Simulation summary

compound  symmetry  case  theory  frequency of the lowest Γ-point optical mode (negative values denote imaginary frequencies) [cm-1]
SnPb3S4  Cmmm  at 4 GPa  DFT (PBEsol)  42.16